Simulation summary

| Compound | Case | Functional | Remark | Parent bulk phase energy with the monoclinic (P21/c) bulk set to zero [meV per cation] |
|---|---|---|---|---|
| a free-standing (110) film of 7 cation layers cut from tetragonal (P42/nmc) HfO2 | indexed on a 3.6 × 3.6 × 5.2 Å cell, bare, held to its symmetry | LDA on r2SCAN+rVV10 geometries | not checked against measurements | 114.6 |
| freestanding ZrO₂ membrane with (111) faces and 5 cation layers, derived from the cubic Fm-3m polymorph | in-plane lattice relaxed, with areas as cut, bare, held to its symmetry | r2SCAN on r2SCAN+rVV10 geometries | not checked against measurements | 167.6 |
| slab model of the orthorhombic Pca21 Hf₀.₅Zr₀.₅O₂ (011) surface (free-standing, 6 cation layers) | polar axis c, Hf and Zr in alternate planes, bare | PBEsol on r2SCAN+rVV10 geometries | not checked against measurements | 55.2 |